Computed values

With B2GP-PLYP-D3(BJ)//ωB97X-D3(BJ), we obtain for gaseous Ta(O)Me2 (name: dimethyloxotantalum) (remark: not checked against measurements) a vertical ionization energy of 7.67 eV, an adiabatic ionization energy of 7.18 eV, a vertical electron affinity of 0.88 eV, an adiabatic electron affinity of 1.07 eV and an anion vertical detachment energy of 1.19 eV.
Calculations on an isolated neutral As–Hf atom pair (lowest potential curve found, separated-atom asymptote set to zero) with scalar-relativistic MP2 (remark: not checked against measurements; lacks spin-orbit coupling, which matters here; less sure, as one determinant describes the pair poorly) yield an interaction energy (1.3 Å apart) of 46.88 eV and an interaction energy (2.2 Å apart) of -3.156 eV.
With HSE06 hybrid DFT, we obtain for B on Ga's site next to F on N's site in wurtzite GaN (P63mc) (in its lowest form at each charge) (remark: its two charges lie on unlike sites or axes; not checked against measurements) a transition level above valence band (+2/0) of 2.73 eV, a pressure coefficient of the transition level's height above the valence band (+2/0) of -10 meV/GPa and a pressure coefficient of the transition level's depth below the conduction band (+2/0) of 48 meV/GPa.
Calculations on a surface Ru atom (bonded to H, 6 Al and 4 Ru, and to C of the adsorbate; 0.1 Å above the adsorbate-free surface's top heavy atom; one of 2 alike) beside reacted Ru(EtCp)2 (split into C14H17Ru (on Al and Ru) and H (on Ru)) on bare, unpassivated (110) RuAl (adsorbed at an areal density of 1.00/nm²) with r2SCAN ΔSCF on r2SCAN+rVV10 geometries (remark: its lab check passed, but had no case like this; its calibration, in a metal, may not carry over; other products may be lower) yield a core-level Ru 3d5/2 binding energy (from the Fermi level, calibrated to one measured line) of 278.85 eV.
Calculations on an isolated neutral Se–Ba atom pair (lowest potential curve found, separated-atom asymptote set to zero) with scalar-relativistic MP2 (remark: not checked against measurements) yield an interaction energy (1.3 Å apart) of 74.18 eV, an interaction energy (1.4 Å apart) of 50.37 eV, an interaction energy (1.5 Å apart) of 33.80 eV, an interaction energy (1.6 Å apart) of 22.69 eV, an interaction energy (1.8 Å apart) of 8.974 eV and an interaction energy (2 Å apart) of 1.926 eV.
Calculations on the reaction Ti(NMe2)4 → Ti(NMe2)3* + NMe2* (Ti(NMe2)4 = tetrakis(dimethylamido)titanium) on bare Ru(0001) (1.01 nm² cell) with RPBE//r2SCAN+rVV10 (remark: not checked against measurements) yield a reaction energy (from the separated reactants to the adsorbed products) of 0.91 eV.
Calculations on erbium-doped Hf0.5Zr0.5O2 in the polar Pca2_1 phase, Er on 18.8% of cation sites with compensating V_O on 4.69% of O sites (cell and ions relaxed to zero stress, single Hf13Zr13Er6O61 SQS cell) with HSE06 hybrid DFT (remark: not checked against measurements; the polar phase is strongly distorted; a more distorted form of the stress-free polar phase is lower) yield a lattice constant a of 5.246 Å, a lattice constant b of 5.124 Å and a lattice constant c of 5.132 Å.
Calculations on gaseous In(NHMe)3 (name: tris(methylamido)indium) with ωB97M-V//ωB97X-D3(BJ) yield a change in the cation's energy on relaxing from the neutral's geometry of -0.59 eV.
With r2SCAN meta-GGA, we obtain for H_i defect in amorphous In-Zn oxide, cation ratio In:Zn = 2:1 (total charge 0, r(H–Zn) = 1.72 Å, r(H–In) = 2.30 Å, r(H···O) = 2.40 Å to the nearest O) (remark: a learned potential made the glass) a Bader charge of H of -0.20 e.
Calculations on a Zn atom (bonded to 3 O and 1 H; to 4 O without the defect; 1.78 Å from the defect) at an O vacancy holding one H (charge -1; as H on metal; the missing O was bonded to 1 Ga and 2 Zn; nearest metals In at 1.6 Å, In at 1.8 Å, Zn at 1.9 Å, Zn at 3.5 Å and In at 3.6 Å) in amorphous oxide with a metal composition of In:Ga:Zn = 5:1:3 with r2SCAN meta-GGA (remark: not checked against measurements; a learned potential made the glass; it may ionize in a larger cell; metals trap two of the electrons, and in HSE06 such forms are almost never as stable as charge +1; without the cell's charged background, about 0.2 eV higher per unit of positive charge; with the core hole its sign may differ) yield an initial-state Zn 1s binding-energy shift (relative to its element's mean in the defect-free film) of 0.60 eV and an initial-state Zn 1s binding-energy shift (relative to the same atom without the defect) of 0.75 eV.
With rev-vdW-DF2//r2SCAN+rVV10, we obtain for the reaction Mg (adatom) + In (top layer) → Mg (top layer) + In (adatom) (an adatom's exchange into the top layer) on clean (110) face of InAs (slab model with a 1.57 nm² lateral cell) (remark: not checked against measurements) a reaction energy of -0.66 eV.
Calculations on complex of one Al atom on an V site and one V vacancy in Al3V (I4/mmm, No. 139) (Strukturbericht D0_22) with r2SCAN meta-GGA (remark: not checked against measurements; uses lower magnetic states in which it wasn't relaxed) yield a migration volume (in the basal plane) of 9.0 Å³, a Vineyard attempt frequency (in the basal plane) of 450 THz and a magnitude of the saddle's imaginary frequency (in the basal plane) of 3.0 THz.
With RPBE//rev-vdW-DF2, we obtain for C2H2_ad → 2 CH_ad on Al/Ni-terminated NiAl(110) an activation barrier from the adsorbed reactant of 1.54 eV and an energy of the transition state relative to the gas-phase reactant of 0.07 eV.
Calculations on the 24 In atoms in amorphous form of InGaZnO4 (defect-free, melt-quenched sample 1) with r2SCAN meta-GGA (remark: not checked against measurements; a learned potential made the glass) yield a mean initial-state In 1s binding-energy shift (of the 16 bonded to 5 O, relative to the mean of all) of 0.01 eV and a mean initial-state In 1s binding-energy shift (of the 8 bonded to 6 O, relative to the mean of all) of -0.01 eV.
Calculations on a free-standing (100) film of 16 cation layers cut from tetragonal (P42/nmc) Hf0.5Zr0.5O2 (indexed on a 3.6 × 3.6 × 5.2 Å cell, Hf and Zr in alternate planes, bare) with r2SCAN+rVV10 (remark: this method missed its lab check) yield a change from the bulk in the spacing between cation layers 7 and 8 (counted from the surface, mean of both faces) of -4.8 % and a change from the bulk in the spacing between cation layers 8 and 9 (counted from the surface, mean of both faces) of 4.4 %.
With PBE0-D3(BJ)//ωB97X-D3(BJ), we obtain for the gas-phase DEA reaction MoO2Cl2 + e⁻ → MoOCl2 + O⁻ (remark: not checked against measurements) a thermochemical threshold energy at 0 K of 4.49 eV.